Computed values

At the DFT-PBEsol level, H at the Σ9 (114)[1-10] symmetric tilt grain boundary in fcc Rh (one solute atom per 1.23 nm²) (remark: the same calculation in r2SCAN missed its lab check) shows a minimum segregation energy over all sites, relative to an interstitial site in bulk Rh (negative if bound) of -0.20 eV.